Calculated properties

Task: estimate the RPBE result for P on the Al site at the coincidence interface between Al3Sc(111) and Ti-terminated TiN(111) (0.87 nm² of interface per solute atom, surface cell ratio 1:4, relative rotation 0°, residual TiN strain -3.4% / -3.4%) (remark: not checked against measurements; an idealized interface, with no sites tried inside the TiN).
Answer: ΔE_seg for the lowest-energy segregation site, bulk Al3Sc substitutional reference (negative = attractive) -0.59 eV